Calculated properties

| crystal | space group | case | method | result | observed |
|---|---|---|---|---|---|
| K$_{4}$TiSiS$_{6}$ | No. 8 | gap: HSE06, wavelength: 589, thickness: 500 | r2SCAN with independent particles and HSE06's gap | electronic permittivity by independent particles 3.83 | - |
| AsTeI | No. 11 | gap: HSE06, wavelength: 589, thickness: 500 | r2SCAN+D4 with independent particles and HSE06's gap | electronic permittivity by independent particles 13.61 | - |
| K$_{2}$NaGaP$_{2}$ | No. 72 | gap: HSE06, wavelength: 589, thickness: 500 | r2SCAN with independent particles and HSE06's gap | electronic permittivity by independent particles 6.21 | - |
| cadmium diarsenide | No. 33 | - | r2SCAN+D4 with independent particles and r2SCAN+D4's gap | electronic permittivity by independent particles 10.97; spread of the onset of absorption between polarisations 0.32 eV | CdAs2 (I4122): electronic permittivity 10 (high-frequency reflectivity) |
| MgAl2Se4 | R-3m | - | r2SCAN+rVV10 with independent particles and HSE06's gap | electronic permittivity by independent particles 5.51; spread of the onset of absorption between polarisations 0.42 eV; limiting solar efficiency of a film 500 nm thick 8.0 %; absorption coefficient at 589 nm 0.13 per μm | - |
| CsPdPtSe$_{3}$ | No. 12 | gap: own, wavelength: 589, thickness: 500 | r2SCAN+rVV10 with independent particles and r2SCAN+rVV10's gap | electronic permittivity by independent particles 9.93 | - |
| Hg$_{6}$(PF$_{6}$)Te$_{4}$F$_{3}$ | No. 87 | - | r2SCAN with independent particles and HSE06's gap | electronic permittivity by independent particles 5.10; Abbe number 9.4; spread of the onset of absorption between polarisations 0.36 eV; limiting solar efficiency of a film 500 nm thick 1.8 %; absorption coefficient at 589 nm 0.00 per μm | - |
| beta-InCl | Cmcm | gap: HSE06, wavelength: 589, thickness: 500 | r2SCAN+rVV10 with independent particles and HSE06's gap | electronic permittivity by independent particles 5.08 | - |
| NbSe$_{2}$Br$_{2}$ | No. 12 | - | an independent-particle absorption spectrum (r2SCAN, shifted to HSE06's gap) | electronic permittivity by independent particles 7.16; long-wave birefringence by independent particles 0.302; long-wave refractive index by independent particles 2.68; calculated height of the onset of absorption above the band gap 0.11 eV | - |
| LiBrO$_{3}$·H$_{2}$O | No. 1 | gap: HSE06, wavelength: 589, thickness: 500 | r2SCAN with independent particles and HSE06's gap | electronic permittivity by independent particles 2.96 | - |
| BaGa2As2 | P21/c | - | an independent-particle absorption spectrum (r2SCAN, shifted to HSE06's gap) | electronic permittivity by independent particles 11.39; long-wave birefringence by independent particles 0.233; long-wave refractive index by independent particles 3.38; spread of the onset of absorption between polarisations 0.09 eV; calculated height of the onset of absorption above the band gap 0.25 eV | - |
| In$_{4}$Se$_{3}$S | No. 160 | - | r2SCAN+rVV10 with independent particles and HSE06's gap | electronic permittivity by independent particles 7.32; spread of the onset of absorption between polarisations 1.21 eV; limiting solar efficiency of a film 500 nm thick 27.7 %; absorption coefficient at 589 nm 2.49 per μm | - |
| KNbO$_{2}$F$_{2}$ | No. 11 | gap: HSE06, wavelength: 589, thickness: 500 | r2SCAN+rVV10 with independent particles and HSE06's gap | electronic permittivity by independent particles 2.90 | - |
| CaInBr$_{3}$ | No. 63 | - | r2SCAN+rVV10 with independent particles and HSE06's gap | electronic permittivity by independent particles 4.12; Abbe number 17.6; spread of the onset of absorption between polarisations 0.49 eV; absorption coefficient at 589 nm 0.00 per μm | - |
| K$_{3}$NaAu$_{2}$As$_{2}$ | No. 11 | gap: HSE06, wavelength: 1550, thickness: 500 | r2SCAN+rVV10 with independent particles and HSE06's gap | electronic permittivity by independent particles 8.00 | - |
| Cs$_{4}$ZrTe$_{3}$Se | No. 11 | - | r2SCAN+rVV10 with independent particles and HSE06's gap | electronic permittivity by independent particles 4.64; Abbe number 7.4; spread of the onset of absorption between polarisations 0.13 eV; limiting solar efficiency of a film 500 nm thick 3.4 %; absorption coefficient at 589 nm 0.00 per μm | - |
| MgTi$_{5}$Sb$_{2}$O$_{16}$ | No. 65 | - | r2SCAN with independent particles and HSE06's gap | electronic permittivity by independent particles 4.97; Abbe number 19.7; spread of the onset of absorption between polarisations 0.05 eV; limiting solar efficiency of a film 500 nm thick 0.1 %; absorption coefficient at 589 nm 0.00 per μm | - |
| TeI2 | C2/m | - | r2SCAN+rVV10 with independent particles and HSE06's gap | electronic permittivity by independent particles 9.55; spread of the onset of absorption between polarisations 0.55 eV; limiting solar efficiency of a film 500 nm thick 18.1 %; absorption coefficient at 589 nm 1.58 per μm | - |
| ThTiBr$_{8}$ | No. 8 | - | r2SCAN+rVV10 with independent particles and HSE06's gap | electronic permittivity by independent particles 4.06; Abbe number 14.7; spread of the onset of absorption between polarisations 0.35 eV; limiting solar efficiency of a film 500 nm thick 1.7 %; absorption coefficient at 589 nm 0.00 per μm | - |
| NaSnTeI | No. 129 | - | r2SCAN+rVV10 with independent particles and G0W0's gap | electronic permittivity by independent particles 17.96; spread of the onset of absorption between polarisations 0.30 eV; limiting solar efficiency of a film 500 nm thick 26.5 % | - |
| AgInHfBr6 | R3 | gap: HSE06, wavelength: 589, thickness: 500 | r2SCAN with independent particles and HSE06's gap | electronic permittivity by independent particles 4.68 | - |
| CdZn$_{2}$O$_{3}$ | No. 36 | - | r2SCAN with independent particles and r2SCAN's gap | electronic permittivity by independent particles 5.24; spread of the onset of absorption between polarisations 0.11 eV | - |
| gold(I) cyanide | No. 183 | - | r2SCAN with independent particles and rev-vdW-DF2's gap | electronic permittivity by independent particles 6.51; spread of the onset of absorption between polarisations 1.38 eV | - |
| Rb$_{3}$PdC$_{2}$F | No. 123 | - | r2SCAN+rVV10 with independent particles and HSE06's gap | electronic permittivity by independent particles 4.48; spread of the onset of absorption between polarisations 0.82 eV; limiting solar efficiency of a film 500 nm thick 17.1 % | - |
| Rb4Hg3Sn3F18 | C2/m | - | r2SCAN+rVV10 with independent particles and HSE06's gap | electronic permittivity by independent particles 2.90; spread of the onset of absorption between polarisations 1.41 eV; absorption coefficient at 589 nm 0.00 per μm | - |
| Mg$_{2}$SbN$_{3}$ | No. 12 | - | an independent-particle absorption spectrum (r2SCAN, shifted to HSE06's gap) | electronic permittivity by independent particles 5.38; Abbe number 25.1; spread of the onset of absorption between polarisations 0.16 eV; calculated height of the onset of absorption above the band gap 0.21 eV | - |
| HfTi$_{2}$S$_{6}$ | No. 12 | - | an independent-particle absorption spectrum (r2SCAN+D4, shifted to HSE06's gap) | electronic permittivity by independent particles 10.99; spread of the onset of absorption between polarisations 0.25 eV; absorption coefficient at 1550 nm 0.00 per μm; calculated height of the onset of absorption above the band gap 0.31 eV | - |
| Ag$_{2}$SnBr$_{6}$ | No. 8 | - | r2SCAN+rVV10 with independent particles and r2SCAN+rVV10's gap | electronic permittivity by independent particles 5.73; spread of the onset of absorption between polarisations 0.23 eV | - |
| Sn3Mo4Te8Cl6 | P312 | - | r2SCAN+rVV10 with independent particles and HSE06's gap | electronic permittivity by independent particles 9.44; spread of the onset of absorption between polarisations 0.78 eV; limiting solar efficiency of a film 500 nm thick 27.0 %; absorption coefficient at 589 nm 14.27 per μm | - |
| W$_{2}$O$_{5}$Cl$_{2}$ | No. 35 | gap: own, wavelength: 589, thickness: 500 | r2SCAN+U+rVV10 with independent particles and r2SCAN+U+rVV10's gap | electronic permittivity by independent particles 5.41 | - |
| Mg2ZnBN3 | R3m | - | r2SCAN+rVV10 with independent particles and HSE06's gap | electronic permittivity by independent particles 4.21; spread of the onset of absorption between polarisations 2.87 eV; limiting solar efficiency of a film 500 nm thick 19.1 %; absorption coefficient at 589 nm 0.00 per μm | - |
| MgGa$_{2}$Se$_{2}$S$_{2}$ | No. 166 | - | r2SCAN+rVV10 with independent particles and HSE06's gap | electronic permittivity by independent particles 5.99; spread of the onset of absorption between polarisations 0.06 eV; limiting solar efficiency of a film 500 nm thick 15.2 %; absorption coefficient at 589 nm 0.58 per μm | - |